Computed values

[GGA-PBE] Mo3Te (space group Fm-3m) (remark: doubtful): avg. Fermi velocity vF = 2.764 10⁵ m/s
[GGA-PBE] LaIn3 (space group Pm-3m) (remark: doubtful): avg. Fermi velocity vF = 5.917 10⁵ m/s